Calculated properties

Formula	System	Theory	Remark	Result
amorphous indium gallium zinc oxide with an atomic ratio of In:Ga:Zn = 2:3:1	O atom (bonded to 1 In, 1 Ga and 1 Zn; 3.43 Å from the defect) at an O vacancy (charge 0; the missing O was bonded to 1 In and 2 Ga; nearest metals In at 1.3 Å, Ga at 1.8 Å, Ga at 2.4 Å, In at 3.3 Å and Zn at 3.5 Å)	HSE06 on r²SCAN geometries	such values missed their lab check; a learned potential made the glass	¹⁷O quadrupole coupling C_Q (eQV_zz/h) 4.84 MHz
amorphous InGaO_x (In/Ga = 1/5)	O atom (bonded to 1 In and 2 Ga; 3.64 Å from the defect) at an O vacancy holding two H (charge +2; as one H on metal and a hydroxyl; the missing O was bonded to 3 Ga; nearest metals Ga at 1.8 Å, Ga at 2.1 Å, Ga at 2.1 Å, Ga at 3.1 Å and Ga at 3.6 Å)	HSE06 on r²SCAN geometries	such values missed their lab check; a learned potential made the glass	¹⁷O quadrupole coupling C_Q (eQV_zz/h) 5.82 MHz
amorphous GaZnO_x (Ga/Zn = 1/1)	O atom (bonded to 1 Ga and 2 Zn; 2.97 Å from the defect) at an O vacancy (charge 0; the missing O was bonded to 1 Ga and 3 Zn; nearest metals Zn at 1.6 Å, Zn at 1.6 Å, Zn at 1.9 Å, Ga at 2.2 Å and Ga at 3.2 Å)	HSE06 on r²SCAN geometries	such values missed their lab check; a learned potential made the glass	¹⁷O quadrupole coupling C_Q (eQV_zz/h) 4.53 MHz
amorphous In-Ga oxide (In:Ga = 1:2)	O atom (bonded to 3 Ga; 3.99 Å from the defect) at an O vacancy (charge 0; the missing O was bonded to 3 In and 1 Ga; nearest metals In at 1.7 Å, Ga at 2.1 Å, In at 2.3 Å, In at 2.4 Å and Ga at 3.0 Å)	DFT (r2SCAN)	such values missed their lab check; a learned potential made the glass	¹⁷O quadrupole coupling C_Q (eQV_zz/h) 5.07 MHz; asymmetry parameter η of the electric field gradient tensor 0.13
amorphous indium gallium zinc oxide with an atomic ratio of In:Ga:Zn = 5:1:3	O atom (bonded to 4 In; 3.52 Å from the defect) at an O vacancy holding one H (charge -1; as H on metal; the missing O was bonded to 4 In; nearest metals In at 1.8 Å, In at 1.9 Å, In at 2.1 Å, In at 2.8 Å and Ga at 3.7 Å)	LAK on r²SCAN geometries	such values missed their lab check; a learned potential made the glass; it may ionize in a larger cell; metals trap two of the electrons, and in HSE06 such forms are almost never as stable as charge +1	¹⁷O quadrupole coupling C_Q (eQV_zz/h) -3.22 MHz
amorphous InZnO_x (In/Zn = 1/5)	O atom (neighbours Zn at 1.90 Å (which has 3 O), Zn at 1.94 Å (4 O), Zn at 1.98 Å (4 O), Zn at 2.03 Å (4 O); 3.02 Å from the defect) at an O vacancy (charge 0; the missing O was bonded to 1 In and 3 Zn; nearest metals In at 2.1 Å, Zn at 2.2 Å, Zn at 2.5 Å, Zn at 2.7 Å and Zn at 3.1 Å)	HSE06 on r²SCAN geometries	such values missed their lab check; a learned potential made the glass; it may ionize in a larger cell	¹⁷O quadrupole coupling C_Q (eQV_zz/h) 3.41 MHz; asymmetry parameter η of the electric field gradient tensor 0.53
amorphous GaZnO_x (Ga/Zn = 5/1)	O atom (bonded to 3 Ga; 2.86 Å from the defect) at an O vacancy with one H 2.2 Å away (charge -1; as H on metal; the missing O was bonded to 2 Ga and 1 Zn; the metals nearest to the vacant site are Ga at 1.6 Å, Ga at 1.7 Å, Zn at 2.4 Å, Ga at 3.0 Å and Ga at 3.1 Å)	LAK on r²SCAN geometries	such values missed their lab check; a learned potential made the glass; metals trap two of the electrons	¹⁷O quadrupole coupling C_Q (eQV_zz/h) 5.29 MHz
amorphous InZnO_x (In/Zn = 2/1)	O atom (bonded to 4 In at 2.17 to 2.26 Å), defect-free quenched configuration #4	r²SCAN with semicore states	such values missed their lab check; a learned potential made the glass; the sign means little, as η is near 1	¹⁷O quadrupole coupling C_Q (eQV_zz/h) 1.58 MHz
amorphous indium gallium zinc oxide with an atomic ratio of In:Ga:Zn = 1:4:1	O atom (bonded to 3 Ga and 1 Zn at 1.85 to 2.07 Å), defect-free quenched configuration #7	LAK on r²SCAN geometries	such values missed their lab check; a learned potential made the glass	¹⁷O quadrupole coupling C_Q (eQV_zz/h) -2.16 MHz
amorphous InZnO_x (In/Zn = 1/1)	O atom (bonded to 2 In and 2 Zn; 3.26 Å from the defect) at an O vacancy (charge +2; the missing O was bonded to 2 In and 2 Zn; nearest metals Zn at 2.1 Å, Zn at 2.2 Å, In at 2.3 Å, In at 2.8 Å and In at 3.3 Å)	LAK on r²SCAN geometries	such values missed their lab check; a learned potential made the glass	¹⁷O quadrupole coupling C_Q (eQV_zz/h) -2.58 MHz
amorphous indium gallium zinc oxide with an atomic ratio of In:Ga:Zn = 2:1:3	O atom (bonded to 2 In and 2 Zn; 3.35 Å from the defect) at an O vacancy holding one H (charge +1; as H on metal; the missing O was bonded to 3 In; nearest metals In at 2.1 Å, In at 2.2 Å, In at 2.6 Å, Ga at 2.7 Å and Ga at 3.2 Å)	HSE06 on r²SCAN geometries	such values missed their lab check; a learned potential made the glass	¹⁷O quadrupole coupling C_Q (eQV_zz/h) -1.80 MHz
amorphous indium gallium zinc oxide with an atomic ratio of In:Ga:Zn = 3:1:1	O atom (bonded to 2 In and 2 Zn; to 2 In and 1 Zn without the defect; 2.62 Å from the defect) at an O vacancy holding one H (charge -1; as H on metal; the missing O was bonded to 2 In and 2 Zn; nearest metals Zn at 1.7 Å, In at 1.9 Å, Zn at 2.2 Å, In at 2.4 Å and Zn at 3.3 Å)	LAK on r²SCAN geometries	such values missed their lab check; a learned potential made the glass; it may ionize in a larger cell; metals trap two of the electrons, and in HSE06 such forms are almost never as stable as charge +1	¹⁷O quadrupole coupling C_Q (eQV_zz/h) 2.91 MHz
amorphous Ga2O3	O atom (bonded to 3 Ga at 1.87 to 1.91 Å) (the lower in coupling of 2 such), defect-free, quenched sample 7	LAK on r²SCAN geometries	such values missed their lab check; a learned potential made the glass	¹⁷O quadrupole coupling C_Q (eQV_zz/h) 5.88 MHz
amorphous InGaZnO4 of low density (5.53 g/cm³)	O atom (bonded to 2 In and 2 Ga; 3.35 Å from the defect) at an O vacancy with one H 2.2 Å away (charge -1; as H on metal; the missing O was bonded to 2 In and 1 Ga; the metals nearest to the vacant site are In at 1.4 Å, In at 1.9 Å, Ga at 2.9 Å, Zn at 3.0 Å and Ga at 3.1 Å)	HSE06 on r²SCAN geometries	such values missed their lab check; a learned potential made the glass; it may ionize in a larger cell; metals trap two of the electrons, and in HSE06 such forms are almost never as stable as charge +1	¹⁷O quadrupole coupling C_Q (eQV_zz/h) -3.05 MHz
amorphous InGaO_x (In/Ga = 3/1)	O atom (bonded to 4 In at 2.12 to 2.29 Å), defect-free quenched configuration #7	LAK on r²SCAN geometries	such values missed their lab check; a learned potential made the glass	¹⁷O quadrupole coupling C_Q (eQV_zz/h) -1.62 MHz
amorphous In-Ga-Zn oxide (In:Ga:Zn = 10:1:1)	O atom (bonded to 3 In; 2.80 Å from the defect) at an O vacancy holding two H (charge 0; as two H on metals; the missing O was bonded to 2 Ga and 1 Zn; nearest metals Ga at 1.6 Å, Ga at 2.1 Å, Zn at 2.1 Å, Ga at 3.2 Å and In at 3.5 Å)	LAK on r²SCAN geometries	such values missed their lab check; a learned potential made the glass; includes a lasting rearrangement of the glass	¹⁷O quadrupole coupling C_Q (eQV_zz/h) 2.52 MHz